According to r2SCAN+rVV10, a shorted capacitor of polar (Pca21) Hf0.5Zr0.5O2 (001) between N-ended TiN(111) electrodes (8 cation planes thick, ordered alloy, rock-salt TiN strained to fit the film, abrupt single-domain model, polarization counted from cubic fluorite, with 1/2 O removed for each outermost cation at its top interface, at the top electrode) (remark: this method missed its lab check; an electrode reconstructed; includes any change in the interface's bonding) has a change in the electron barrier on polarization switching (pointing away from the electrode minus toward it) of -0.22 eV and an effective screening length of -0.014 Å.

At the rev-vdW-DF2 level, HCOOH* → CHOH* + O* on Ru(0001) with 2.9 trimethylenemethane units per nm² preadsorbed (1.02 nm² cell, tmm: trimethylenemethane) (remark: this method missed its lab check on clean surfaces' barriers; an adsorbed state may be short-lived; the barrier may be too high, as the path starts above the reactants' lowest state) shows a reverse activation barrier from the separately adsorbed products of 1.26 eV.

At the r²SCAN level, Si on As's site in InAl3As4 (P-43m) (an ordered alloy) shows a Bader charge of the Si atom (defect charge -1) of -1.88 e.

At the DD-r2SCAN level, Be at the Ga position paired with a vacant Ga site in gallium arsenide (GaAs) (net spin moment: 2 μB for charge -2, 1 μB for charge -3) (remark: the pair isn't bound at some charges) shows a transition level above valence band (-2/-3) of 0.70 eV and a transition level below conduction band (-2/-3) of 0.65 eV.

According to a mean-field microkinetic model on rev-vdW-DF2 (worse than guessing on published processes), ZrSi2 thermal ALD on ZrSi2(021), Si-terminated (axes c < a < b), ZrI4 dose followed by SiH3Cl dose (doses: 10 Pa for 2 s then 100 Pa for 10 s, with 5 s purges) (remark: this model missed its lab check; some by-products' volatility is assumed; no growth of ZrSi2; that may be false, as this functional puts deposition too far uphill) has a net Si growth per cycle (100 °C) of 0.00 atoms/nm², a net Zr growth per cycle (100 °C) of 0.00 atoms/nm², a net Si growth per cycle (200 °C) of 0.0082 atoms/nm², a net Zr growth per cycle (200 °C) of 0.00 atoms/nm², a net Si growth per cycle (300 °C) of 0.15 atoms/nm² and a net Zr growth per cycle (300 °C) of 0.076 atoms/nm².

At the PW6B95-D3(BJ)//ωB97X-D3(BJ) level, the gas-phase protolysis Ru(EtCp)(dmpd) + HCOOH → Ru(HCOO)(dmpd) + EtCpH (EtCpH: 1-ethylcyclopentadiene, dmpd: 2,4-dimethylpentadienyl) (remark: the same calculation in ωB97M-V missed its lab check on activation energies; the saddle lies below the separated products) shows an activation enthalpy at 298 K (from separated reactants, singlet path) of 148.9 kJ/mol.

According to r2SCAN+rVV10, one CO2 molecule in borosilicate glass with an atomic ratio B:Si = 4:15 (modeled as Si30B8O72) (at one cell's bottleneck, in a ring of 7 Si, 3 B and 10 O atoms, centred 2.44 Å from the nearest atom of the undisturbed glass, closest contact C to O 2.69 Å, at the transition state) (remark: the glass is a bond-switching model) has a harmonic wavenumber of the guest with the glass held still (highest mode) of 2410 cm-1, a harmonic wavenumber of the guest with the glass held still (2nd highest mode) of 1350 cm-1, a harmonic wavenumber of the guest with the glass held still (3rd highest mode) of 640 cm-1, a harmonic wavenumber of the guest with the glass held still (4th highest mode) of 630 cm-1, a harmonic wavenumber of the guest with the glass held still (5th highest mode) of 230 cm-1 and a harmonic wavenumber of the guest with the glass held still (6th highest mode) of 140 cm-1.

According to RPBE, O diffusion along the Σ9 (221)[1-10] symmetric tilt grain boundary in fcc Ag (remark: the same calculation in r2SCAN missed its lab check) has a migration barrier of the interstitial O (along [1-10]) of 0.12 eV and a migration barrier of the interstitial O (along [11-4]) of 0.72 eV.

According to r²SCAN, a near-interface Al-O bond (regular, non-defective) in the Al2O3/Si(001) stack (1.8 Å into the amorphous Al2O3 from interface 1, the upper (001) face of Si against Al2O3, total charge 0, reaction: Al-O + H2 → Al-H + H-O) (remark: one path at one site in one model; not checked against measurements) has a forward barrier of 1.42 eV, a reverse barrier of 0.46 eV and a reaction energy (final less initial state) of 0.95 eV.

According to rev-vdW-DF2, the band of the wag of H bonded to Mo and Si (one mode per cell) at the reacting site before the step SiH2* → SiH* + H* (earlier: SiH4 dissociates at its bond to H, then the fragment gives H to the face) on clean (110) surface of molybdenum (slab model with a cell area of 1.1 nm²) (remark: not checked against measurements) has an infrared intensity (per cell, field normal to the surface) of 0.0 km/mol.

At the HSE level, Ge on Ga's site with added H near the interface of Al2O3 on GaN(0001) (3.5 Å into the GaN from its (0001) gallium-face interface with Al2O3 (interface 1)) (remark: one site in one model; not checked against measurements) shows a binding energy (positive if bound) relative to a free H atom (charge +1 before and after) of -0.34 eV and a binding energy (positive if bound) relative to a free H atom (Fermi level at the CBM of GaN) of 1.30 eV.

At the optB88-vdW//rev-vdW-DF2 level, the reaction Cu(dmap)2* → Cu(CH3N(CH3)CH2C(CH3)O)(dmap)* + H* on Al-terminated θ-CuAl2(001) precovered with 2.7 CH3CH(CH2)CH3 per nm² (1.83 nm² cell, dmap: 1-dimethylamino-2-propoxide) (remark: the same calculation in rev-vdW-DF2 missed its lab check on clean surfaces' barriers; the surface itself rearranges; the search may have missed a lower arrangement of the layer; any barrier to entering the layer is left out) shows an energy of the transition state relative to the gas-phase reactant of -3.23 eV.

At the PBEsol ΔSCF on r2SCAN geometries level, Cl at the O position paired with La at the Zr position in monoclinic zirconia (charge 0, on the O site with 3 Zr at 2.05 to 2.16 Å, atom: Zr with 6 O at 2.05 to 2.30 Å and 1 Cl at 2.46 Å, 2.5 Å from the defect) (remark: such values missed their lab check, which had only other elements) shows a core-level Zr 3d binding-energy shift (relative to the perfect crystal) of 0.00 eV.

According to r2SCAN+rVV10, the reaction Ge-S + H2 → Ge-H + H-S of one molecule with one Ge-S bond in GeS2 with an amorphous structure (reactant complex, one 2.14 Å Ge–S bond chosen for a low-energy product, attacked Ge bonded to 3 S, leaving S bonded to 2 Ge at 104° to the reacting bond) (remark: a learned potential made the glass) has a Bader charge of the attacked Ge of 1.31 e, a Bader charge of the leaving S of -0.64 e, a Bader charge of the molecule's attacking H of -0.01 e and a Bader charge of the transferred H of 0.00 e.

According to r2SCAN+rVV10 on rescaled r2SCAN geometries, interstitial P in Ni3Si (Pm-3m) (under 1 bar of P2, if no compound forms) (remark: not checked against measurements; the small cell strains the interstitial, raising its energy) has a log10 of the solubility in P atoms per host atom (100 °C) of -30.8, a log10 of the solubility in P atoms per host atom (400 °C) of -18.9 and a log10 of the solubility in P atoms per host atom (800 °C) of -13.4.

At the optB86b-vdW on r2SCAN geometries level, dissolved Ni in niobium trialuminide (NbAl3) (No. 139) (rich limits from the elemental reference phases or the onset of spontaneous vacancy formation, neglecting secondary compound phases) (remark: the same calculation in r2SCAN missed its lab check) shows an equilibrium activation energy of diffusion by Al vacancies, from its most stable site (Nb-rich) of 3.54 eV and an equilibrium activation energy of diffusion by Al vacancies, from its most stable site (Al-rich) of 4.83 eV.

At the LAK on r2SCAN geometries level, an O atom (bonded to 4 In at 2.12 to 2.30 Å) in non-crystalline In–Ga–Zn oxide with [In]:[Ga]:[Zn] = 10:1:1 (quenched, defect-free, sample ID 6) (remark: such values missed their lab check; a learned potential made the glass) shows a quadrupole coupling C_Q of ¹⁷O of -1.49 MHz.

According to binary-encounter-Bethe (BEB) theory on G0W0 levels//ωB97X-D3(BJ), gaseous BH2(OH2) (name: aquadihydridoboron) (remark: not checked against measurements) has a total electron-impact ionization cross section at 50 eV of 5.84 Å², a total electron-impact ionization cross section at 70 eV of 6.01 Å², a total electron-impact ionization cross section at 100 eV of 5.75 Å², a total electron-impact ionization cross section at 200 eV of 4.48 Å², a total electron-impact ionization cross section at 500 eV of 2.61 Å² and a total electron-impact ionization cross section at 1000 eV of 1.58 Å².

At the ωB97M-V/C-PCM//B3LYP-D4 level, the aqueous cleavage of the Ge-Si bond of Ge(OH)-Si at a corner of a ten-atom cage cut from silicon and capped with H, as on a (111) face, with Si elsewhere (a cluster model of SiGe) by F⁻ (direct reaction in 1 M etchant without forming an adduct, 3 extra explicit solvent waters) (remark: this method missed its lab check; the change with temperature is unreliable; ωB97M-V's barriers for Ge and SiGe are far above those from measured etch rates) shows a log10 of the Eyring rate per bond in s⁻¹ (80 °C, 1 mol/L of etchant) of -10.2.

At the r2SCAN+rVV10 level, HfO2 in the tetragonal P42/nmc structure with Y replacing 12.5% of the cations, charge-balanced by vacancies on 3.12% of the O sites (ε_xx = ε_yy = -2% referred to the polar phase's (001) plane, this phase's own lowest-energy orientation, one SQS realization, Hf28Y4O62) (remark: not checked against measurements; the tetragonal cell is distorted, and is tetragonal only on average) shows a shortest edge of the pseudocubic cell of 4.956 Å, a middle edge of the pseudocubic cell of 5.139 Å and a longest edge of the pseudocubic cell of 5.170 Å.

According to optB88-vdW//rev-vdW-DF2, the reaction Mo(C6H6)2(g) + 2 SiH3N(CH3)2(g) → MoSi2(s) + C6H6(g) + 2 CH3NCH2(g) + 3 C2H2(g) + 4 H2(g) (remark: this method missed its lab check, putting depositions too far uphill) has an electronic reaction energy of 7.00 eV, a reaction free energy with each gas at 1 bar (200 °C) of 1.53 eV, a reaction free energy with each gas at 1 bar (300 °C) of 0.54 eV and a reaction free energy with each gas at 1 bar (400 °C) of -0.46 eV.

According to RPBE on r2SCAN+rVV10 geometries, an orthorhombic (Pca2_1) Hf0.5Zr0.5O2(001) ferroelectric capacitor with O-terminated IrO2(100) electrodes at zero bias (8 cation planes thick, ordered alloy, rutile IrO2 strained to fit the film, abrupt single-domain model, polarization counted from cubic fluorite, with 1/2 O removed for each outermost cation at its top interface, at the top electrode) (remark: the same calculation in r2SCAN+rVV10 missed its lab check; an electrode reconstructed; includes any change in the interface's bonding) has a change in the electron barrier on polarization switching (pointing away from the electrode minus toward it) of 0.59 eV.

According to rev-vdW-DF2//r2SCAN+rVV10, SiH(NMe2)3 adsorbed on bare In0.5Ga0.5As(110) (undissociated, 0.69 molecules/nm²) (remark: the same calculation in r2SCAN+rVV10 missed its lab check; the alloy is an ordered stand-in) has an adsorption energy (negative if bound) of -0.83 eV.

According to HSE, F at the O position paired with Y at the Zr position in ordered Hf0.5Zr0.5O2 (No. 7) (polar orthorhombic phase, Hf and Zr in alternate (001) planes, charge +1, spin 1/2, on the O site with 1 Hf and 2 Zr at a mean 2.11 Å, about C1 symmetry, nucleus: F with 1 Hf at 2.17 Å, 1 Y at 2.20 Å, 1 Zr at 2.27 Å and 1 O at 2.41 Å, part of the defect, 3.18 Å from the atom with the most spin) (remark: a lower, rearranged state exists; in a test radical the isotropic part was over 25% off the all-electron value) has an isotropic ¹⁹F hyperfine coupling a of -0.82 MHz and an axial ¹⁹F hyperfine coupling b (A∥ = a + 2b) of 1.50 MHz.

According to r²SCAN, an extra B atom in amorphous Ta50N32O18 (relaxed from the largest voids, mean over sites) (remark: a learned potential made the glass) has a Bader charge of B (at rest) of 0.59 e, a Bader volume of B (at rest) of 7.5 Å³, a magnetic moment of B (at rest) of 0 μB and a distance from B to its nearest atom (at rest) of 1.55 Å.

According to CCSD(T)//ωB97X-D3(BJ), the appearance of Br⁺ from gaseous NbBr5 under electron impact (co-products: NbBr4 + 2 e⁻) (remark: not checked against measurements) has a thermochemical threshold energy at 0 K of 13.82 eV.

At the PBEsol on HSE06 geometries level, C at the Al position paired with Zn at the Al position in α-alumina (charge -1, spin 1/2, about C1 symmetry, nucleus: O with 1 C at 1.39 Å and 3 Al at 1.95 to 2.22 Å, 1.39 Å from the atom with the most spin) shows an isotropic ¹⁷O hyperfine coupling a of -11.6 MHz, an axial ¹⁷O hyperfine coupling b (A∥ = a + 2b) of -14.0 MHz, a quadrupole coupling eQVzz/h of ¹⁷O of -8.68 MHz and a net spin on the atom (in its Voronoi cell) of 0.078 electrons.

At the HSE level, Be on Si's site in 4H-SiC (P63mc) (4H polytype, charge -1, spin 1/2, on the hexagonal site of Si, about Cs symmetry, nucleus: Be with 3 C at 1.82 to 1.83 Å, part of the defect, 2.29 Å from the atom with the most spin) shows an isotropic ⁹Be hyperfine coupling a of 2.61 MHz, an axial ⁹Be hyperfine coupling b (A∥ = a + 2b) of -1.41 MHz, a quadrupole coupling eQVzz/h of ⁹Be of 1.72 MHz, a field-gradient asymmetry η of 0.02, a net spin on the atom (in its Voronoi cell) of 0.053 electrons and a net s spin on the atom (in its PAW sphere) of -0.002 electrons.

According to DD-RSH-CAM, Rh at the Bi position in paraguanajuatite (bismuth selenide) (remark: this method missed its lab check) has an only stable charge of 0.00 e.

According to optB86b-vdW on r2SCAN geometries, W at the Si position in titanium disilicide (TiSi2) (No. 63) (energetically preferred site among the inequivalent ones) (remark: not checked against measurements) has a solution energy (against bulk W and bulk Si) of 1.80 eV.

At the LC-ωPBE-D3(BJ)/SMD//B3LYP-D4 level, the reaction H2O2 + Si(OH)3(SiH2PH2) → H2O + Si(OH)3(OSiH2PH2) in aqueous solution (solutes in molecular (undissociated) form, 1 M in pure water, implicit solvation only) (remark: checked against only a few measurements) shows a Gibbs energy of reaction at 25 °C of -539.2 kJ/mol.

At the r²SCAN level, the Be interstitial in nickel monosilicide (NiSi) (No. 62) shows a Bader charge of Be of 1.57 e, a magnetic moment of Be of 0 μB, a relaxation volume of 8.2 Å³, a shortest Be-Si distance of 2.13 Å and a shortest Be-Ni distance of 2.15 Å.